Calculated properties

Task: estimate the r2SCAN result for an O atom (bonded to 2 In, 1 Ga and 1 Zn; to 3 In, 1 Ga and 1 Zn without the defect; 2.33 Å from the defect) at an O vacancy (charge +2; the missing O was bonded to 3 In and 1 Ga; nearest metals Ga at 2.1 Å, In at 2.3 Å, In at 2.4 Å, In at 2.5 Å and Zn at 3.1 Å) in a-InGaZnO4 (remark: such values missed their lab check; a learned potential made the glass; includes a lasting rearrangement of the glass).
Answer: oxygen-17 quadrupolar coupling C_Q -1.75 MHz and electric-field-gradient (EFG) asymmetry η 0.85

Q: What does rev-vdW-DF2//r2SCAN+rVV10 give for the reaction Ru(dmbd)(CO)3 → Ru(dmbd)(CO)2* + CO (Ru(dmbd)(CO)3 = tricarbonyl(2,3-dimethylbutadiene)ruthenium) on SiOCH, modeled as methylated amorphous SiO2 with 2.8 Si-CH3 and 1.4 OH per nm² (simulation cell cross-section 1.45 nm²) (remark: not checked against measurements; one patch of a glass that a learned potential made; the slab may have a lower form)?
A: The ΔE, separated reactants → adsorbed products is 0.77 eV, the ΔE_rxn (separated reactants → separated products) is 1.13 eV and the byproduct desorption energy, E_des is 0.36 eV.